First-principles data

[LDA] Sc3TiSn2N2 (P3m1), +1.6% biaxial strain in the (0001) plane, other dimensions held: DOS near EF (about ±0.2 eV) = 0.430 states/eV per atom
[HISS+SOC] tetragonal Al₅Ni₂Ta (I4/mmm), under 6 GPa: DOS near EF (about ±0.2 eV) = 0.181 states/eV per atom
[r²SCAN] cubic Ba₄AsTe₃ (Pm3̄m), lattice fixed to that of Ba₄AsSe₃: DOS near EF (about ±0.2 eV) = 0.551 states/eV per atom, isotropic shear modulus μ (Hill approximation) = 19.03 GPa, E_Hill = 51.30 GPa, stiffness matrix element C11 = 131.8 GPa, stiffness matrix element C12 = 18.39 GPa, stiffness matrix element C44 = 7.19 GPa
[AM05] hexagonal MoMnP₂ (P6₃/mmc): DOS near EF (about ±0.2 eV) = 0.502 states/eV per atom, spin polarization ratio near the Fermi energy = -16.23 %, highest spin moment of any atom = 1.445 Bohr magnetons
[r2SCAN+rVV10] rutile tungsten dioxide (P4₂/mnm) (remark: doubtful): DOS near EF (about ±0.2 eV) = 0.287 states/eV per atom
[LDA] rhombohedral ScBaB₂O₆ (R3̄), uniaxial strain ∥ [11̄00]: +2%, transverse dimensions constant (remark: doubtful: the cell may not be fully relaxed): DOS near EF (about ±0.2 eV) = 0.516 states/eV per atom
[TM] monoclinic Hf₂VSeS₅ (Cm), under 2 GPa: DOS near EF (about ±0.2 eV) = 0.398 states/eV per atom, spin polarization ratio near the Fermi energy = 90.89 %, highest spin moment of any atom = 1.175 Bohr magnetons
[PBEsol] tetragonal Cu₃Ti₂ (I4/mmm): DOS near EF (about ±0.2 eV) = 0.936 states/eV per atom, spin polarization ratio near the Fermi energy = -1.80 %, highest spin moment of any atom = 0.250 Bohr magnetons
[PBEsol] monoclinic PbRuLaSi (P2₁/m), under uniaxial strain of +1% in the [010] direction: DOS near EF (about ±0.2 eV) = 0.421 states/eV per atom, ΔE vs. the undeformed cell = 0.801 meV/atom, uniaxial stress σ (positive in tension) = 1.193 GPa
[PBEsol+SOC] W (Im-3m): DOS near EF (about ±0.2 eV) = 0.408 states/eV per atom, average Fermi velocity = 7.949 10⁵ m/s
[HSE06] Cu3Mg (Pm-3m), on the lattice of Cu3Ag: DOS near EF (about ±0.2 eV) = 0.243 states/eV per atom
[r2SCAN+rVV10] hexagonal ScSe (scandium monoselenide) (P6₃/mmc): DOS near EF (about ±0.2 eV) = 0.626 states/eV per atom, average Fermi velocity = 3.402 10⁵ m/s, isotropic shear modulus μ (Hill approximation) = 53.84 GPa, E_Hill = 134.6 GPa, stiffness matrix element C11 = 137.5 GPa, stiffness matrix element C12 = 44.19 GPa
[BEEF-vdW] orthorhombic AuBa (Pnma): DOS near EF (about ±0.2 eV) = 0.662 states/eV per atom
[HISS] tetragonal Ga₂Pt₄FeMn (P4/mmm): DOS near EF (about ±0.2 eV) = 0.198 states/eV per atom, spin polarization ratio near the Fermi energy = -29.88 %, highest spin moment of any atom = 4.345 Bohr magnetons
[LDA] ZrRuSi (P-62m), +4.5% uniaxial strain along [11-20]: DOS near EF (about ±0.2 eV) = 0.530 states/eV per atom
[AM05] monoclinic Na₂N₂F (C2/m): DOS near EF (about ±0.2 eV) = 0.370 states/eV per atom
[TM] Ru3Si (Fm-3m): DOS near EF (about ±0.2 eV) = 1.231 states/eV per atom, average Fermi velocity = 2.575 10⁵ m/s, spin polarization ratio near the Fermi energy = 13.09 %, highest spin moment of any atom = 1.074 Bohr magnetons
[HSE06] tetragonal TiSiP (P4/nmm): DOS near EF (about ±0.2 eV) = 0.260 states/eV per atom
[revTPSS] Ta2MoOs (Fm-3m), +1.5% biaxial strain in the (111) plane: DOS near EF (about ±0.2 eV) = 0.269 states/eV per atom, average Fermi velocity = 4.777 10⁵ m/s
[PBEsol] orthorhombic SnPtCd₂ (Cmc2₁): DOS near EF (about ±0.2 eV) = 0.340 states/eV per atom
[OFR2] TaCu5 (P-62m): DOS near EF (about ±0.2 eV) = 0.418 states/eV per atom, ΔE relative to P4/mmm = 23.39 meV/atom
[OFR2] Nb5Mo (P4/mmm): DOS near EF (about ±0.2 eV) = 1.181 states/eV per atom
[OFR2] orthorhombic In₂Al₃As₃Bi₂ (Imm2): DOS near EF (about ±0.2 eV) = 0.070 states/eV per atom
[vdW-DF-cx] trigonal Ga₃Co₂ (P3̄m1), uniaxial strain ∥ [0001]: +2%, transverse dimensions constant: DOS near EF (about ±0.2 eV) = 0.848 states/eV per atom
[MN12-SX] NbO (Pm-3m): DOS near EF (about ±0.2 eV) = 0.243 states/eV per atom
[TM] hexagonal In₂Mo₂C (P6₃/mmc): DOS near EF (about ±0.2 eV) = 0.472 states/eV per atom
[revTPSS] monoclinic ZnNi₂Si₂ (C2/m): DOS near EF (about ±0.2 eV) = 0.317 states/eV per atom
[r²SCAN] monoclinic InCu₂BaSe₃S (Cm): DOS near EF (about ±0.2 eV) = 0.389 states/eV per atom
[r2SCAN+SOC] cubic Zr₄BN₃ (Pm3̄m), under 4 GPa: DOS near EF (about ±0.2 eV) = 0.296 states/eV per atom
[LDA] monoclinic TiHfS₂Se₂ (P2/m): DOS near EF (about ±0.2 eV) = 0.133 states/eV per atom
[HSE06] ZrNiAgSi2 (I-4m2): DOS near EF (about ±0.2 eV) = 0.236 states/eV per atom, isotropic shear modulus μ (Hill approximation) = 72.67 GPa, E_Hill = 188.8 GPa, stiffness matrix element C11 = 220.8 GPa, stiffness matrix element C12 = 119.2 GPa, stiffness matrix element C13 = 118.3 GPa
[MS-PBEl] tetragonal Cu₅Pt₃ (P4mm), lattice fixed to that of Ni₃Cu₅: DOS near EF (about ±0.2 eV) = 0.469 states/eV per atom